Calculated properties

* Sr₄PtZr₃O₁₂(010) slab (P1̄), O termination above O and Sr₂PtZrO₂, from the bulk band edges: r2SCAN electron affinity χ 3.40 eV
* Tb₄Fe₃B₆(110) slab (C2/m), Tb termination above 2 B and Tb and, on the other side, Tb termination above 2 B and Fe: r2SCAN average surface energy 1.85 J m⁻², mean direction-averaged surface stress (tensile positive) 1.8 N/m
* Ca₆HfO₈ (Fm3̄m), interstitial H: r2SCAN with HSE06 band edges (+1/-1) level relative to the valence band maximum 4.14 eV, (+1/-1) level's depth below the conduction band minimum 1.70 eV
* Ba₃SrNb₂O₉ (P6₃/m), neutral Nb-site vacancy, Nb-rich: r2SCAN unrelaxed E_form 18.02 eV, variation of the total magnetic moment 1 Bohr magnetons
* AgZn₂InTe₄ (I4̄2m), Te-site vacancy, in the growth that favours it most: r2SCAN+rVV10 with HSE06 band edges formation energy at the VBM for charge state +2 1.54 eV, formation energy at the VBM for charge state +1 1.95 eV, formation energy at the VBM for charge state 0 1.97 eV, formation energy at the VBM for charge state -1 3.40 eV, formation energy at the VBM for charge state -2 4.56 eV
* Sr₆Nb₇O₂₁(112̄0) slab (R3̄), O (out of SrNbO) termination above half a plane of O, SrNb (out of SrNbO) and O: r2SCAN average surface energy 1.54 J m⁻², mean direction-averaged surface stress (tensile positive) 0.9 N/m
* SmOF (R3̄m), F self-interstitial: HSE06 (remark: 4f levels left out) (+1/-1) level relative to the valence band maximum 1.55 eV, (+1/-1) level's depth below the conduction band minimum 4.69 eV
* hexagonal PuH₃(0001) slab (P6₃/mmc), H termination above PuH, from the bulk band edges: r2SCAN VBM depth below vacuum 4.04 eV
* double perovskite Sr₂MgMoO₆ (I4/m), Mo-site vacancy: r2SCAN with HSE06 band edges (remark: further charges may be stable) (+4/+3) level relative to the valence band maximum 0.45 eV, (+4/+3) level's depth below the conduction band minimum 3.09 eV, (+3/+2) level relative to the valence band maximum 1.35 eV, (+3/+2) level's depth below the conduction band minimum 2.19 eV, (+2/-2) level relative to the valence band maximum 2.00 eV, (+2/-2) level's depth below the conduction band minimum 1.54 eV
* Tl₂TiO₃(101) slab (Pnma), Tl termination above Tl and O: r2SCAN calculated Eg(surface) 2.36 eV
* Al₀.₂₅Tb₀.₇₅B₂ (P6/mmm), random alloy: r2SCAN E_f -0.45 eV atom⁻¹
* SrCa₂P₂ (P3̄m1), Ca-site vacancy: r2SCAN+rVV10 with HSE06 band edges (+4/+3) level relative to the valence band maximum 0.17 eV, (+4/+3) level's depth below the conduction band minimum 2.15 eV, (+3/+2) level relative to the valence band maximum 0.23 eV, (+3/+2) level's depth below the conduction band minimum 2.09 eV, (+2/-1) level relative to the valence band maximum 0.58 eV, (+2/-1) level's depth below the conduction band minimum 1.74 eV
* 4H-SiC, F dopant on a C site next to a Sc dopant on a Si site: HSE06 binding energy for F_C••• + Sc_Si′ → (F_C-Sc_Si)•• (positive = bound) 2.82 eV, binding energy for F_C•• + Sc_Si′ → (F_C-Sc_Si)• (positive = bound) 2.56 eV, binding energy for F_C• + Sc_Si′ → (F_C-Sc_Si)× (positive = bound) 1.99 eV, binding energy for F_C× + Sc_Si′ → (F_C-Sc_Si)′ (positive = bound) 2.06 eV
* BaGeTeO6 (P-6c2), Te vacancy: DD-RSH-CAM (-2/-4) level relative to the valence band maximum 5.95 eV, (-2/-4) level's depth below the conduction band minimum 1.02 eV
* Pb₂CeCl₈ (C2/m): r2SCAN+rVV10 E_f -1.79 eV atom⁻¹
* YbOBr (P4/nmm): r2SCAN+rVV10 area-normalized exfoliation energy 17.6 meV Å⁻², layer exfoliation energy (ΔE_exf) 41 meV atom⁻¹, ionisation energy I of the free-standing layer 7.13 eV, monolayer electron affinity 6.84 eV